Calculated properties

Q: What does LDA give for SnHf$_3$O$_8$ (space group Pmm2, no. 25)?
A: The average volume per atom is 11 Å³ per atom.

Task: estimate the MACE-MPA-0 (machine-learned potential) result for Ge$_2$SiN$_4$ (space group I$\bar{4}$2d, no. 122) ((001) biaxial strain, ε = +2%).
Answer: average volume per atom 11 Å³ per atom